formula & space group & system & functional & result \\
\hline
Au3AsS3 & R3c & - & GGA-PBEsol & hole effective mass (harmonic mean over directions) 0.761 m_e; shear modulus (VRH average) 11.43 GPa; Young's modulus (Voigt–Reuss–Hill average) 31.03 GPa; C11 48.54 GPa; C12 24.44 GPa; C13 32.66 GPa \\
Ge2SeS & - & two-dimensional (2D) nanosheet & LDA+SOC & electron affinity 3.7 eV \\